Compound, Space group, Functional, Bulk modulus B [GPa]
CaMgAg4In2, "R-3m, No. 166", r2SCAN meta-GGA, 63
SrCrP2O7, "P2_1/c, No. 14", r2SCAN+U, 68
In2(C2O4)(SeO3)2·4H2O, P-1, r2SCAN+rVV10, 28
La3Zn4Si4, "Immm, No. 71", r2SCAN meta-GGA, 86
Bi2InSe4, "R-3m, No. 166", r2SCAN+rVV10, 36
Sc3RhIn3Sn2, "P-62m, No. 189", r2SCAN meta-GGA, 82
CuMg2InSe4, Cm, r2SCAN+rVV10, 55
La3MgO, "Pm-3m, No. 221", r2SCAN+rVV10, 60
Pd2AgTe, "Fm-3m, No. 225", r2SCAN meta-GGA, 123
La2NiPd3Ga2, "P3m1, No. 156", r2SCAN meta-GGA, 90
TiPt5Al, P4/mmm, r2SCAN meta-GGA, 217
CrVSe4, "P2/m, No. 10", r2SCAN+rVV10, 36
HfZnAl2, "P4/mmm, No. 123", r2SCAN meta-GGA, 116
RbTaMoO6, "Imma, No. 74", r2SCAN meta-GGA, 122
Mg6CrS8, "Fm-3m, No. 225", r2SCAN meta-GGA, 71
AuInSnSe3, "Cmcm, No. 63", r2SCAN+rVV10, 47
Sc6Bi2SbSe3, "C2/m, No. 12", r2SCAN meta-GGA, 74
UNi2P2, I4/mmm, r2SCAN meta-GGA, 134
LuPdGa2, "Cmcm, No. 63", r2SCAN meta-GGA, 114
Tutton salt Cs2Mn(SO4)2·6H2O, -, r2SCAN+U, 25
Ti4GeC2, "Cmcm, No. 63", r2SCAN meta-GGA, 186
CaMg2In4, I4/mmm, r2SCAN meta-GGA, 44
VOTe, "Pmmn, No. 59", r2SCAN+rVV10, 54
CaB2C2, "I4/mcm, No. 140", r2SCAN meta-GGA, 142
Cu3InCr8S16, R3m, r2SCAN meta-GGA, 95
AgRhTe4, "P2/m, No. 10", r2SCAN+rVV10, 43
La3Fe2P2N3, "I4/mmm, No. 139", r2SCAN meta-GGA, 157
RhPtCu2, "C2/m, No. 12", r2SCAN meta-GGA, 216
LaAg12, "I4/mmm, No. 139", r2SCAN meta-GGA, 91
orthorhombic SrTcO3, -, r2SCAN meta-GGA, 187
Sc3CoNi2, "P4/mmm, No. 123", r2SCAN meta-GGA, 110
ordered Ta0.8Nb0.2Ru, "P4/mmm, No. 123", r2SCAN meta-GGA, 252